Computed values

At the r2SCAN level, δ′-Ti<sub>2</sub>N (space group I4<sub>1</sub>/amd) shows a shear modulus G of 115 GPa and a Young modulus of 289 GPa.
According to r2SCAN, Au<sub>17</sub>Ba<sub>2</sub> (space group R-3m) (without spin polarization) has a shear modulus G of 20.5 GPa and a Young modulus of 58 GPa.
According to r2SCAN, alpha-GaF<sub>3</sub> has a shear modulus G of 51 GPa and a Young modulus of 110 GPa.
At the r²SCAN+rVV10 level, PtCoO<sub>2</sub> delafossite shows a shear modulus G of 119 GPa and a Young modulus of 311 GPa.
At the r2SCAN level, TaTi<sub>3</sub>C<sub>4</sub> (space group Pm-3m) shows a shear modulus G of 217 GPa and a Young modulus of 520 GPa.
At the r2SCAN level, HfTi2N (space group Cmmm) shows a shear modulus G of 102 GPa and a Young modulus of 251 GPa.
At the r2SCAN level, Y<sub>6</sub>LiS<sub>8</sub> (space group Fm-3m) shows a shear modulus G of 53 GPa and a Young modulus of 132 GPa.
At the r²SCAN+U level, beta'-Mo<sub>9</sub>O<sub>26</sub> shows a shear modulus G of 50 GPa and a Young modulus of 128 GPa.
According to r²SCAN+rVV10, InPO<sub>4</sub>·H<sub>2</sub>O (space group P-1) has a shear modulus G of 44 GPa and a Young modulus of 108 GPa.
At the r²SCAN+U level, Fe<sub>3</sub>NaO<sub>5</sub> (space group Pnnm) shows a shear modulus G of 64 GPa and a Young modulus of 164 GPa.
At the r2SCAN level, CoNi<sub>5</sub>S<sub>8</sub> (space group R-3m) shows a shear modulus G of 59 GPa and a Young modulus of 155 GPa.
According to r2SCAN, ZnBa<sub>2</sub>F<sub>6</sub> (space group I4/mmm) has a shear modulus G of 30 GPa and a Young modulus of 79 GPa.
At the r2SCAN level, PtLa<sub>2</sub>Na<sub>2</sub>O<sub>6</sub> (space group C2) shows a shear modulus G of 55 GPa and a Young modulus of 144 GPa.
According to r2SCAN, Nb<sub>2</sub>Ba<sub>4</sub>O<sub>9</sub> (space group P6<sub>3</sub>/m) has a shear modulus G of 33 GPa and a Young modulus of 88 GPa.
According to r2SCAN, MgCu6Al6 (space group Immm) has a shear modulus G of 60 GPa and a Young modulus of 155 GPa.
According to r2SCAN, beta-KSiH<sub>3</sub> has a shear modulus G of 10 GPa and a Young modulus of 23 GPa.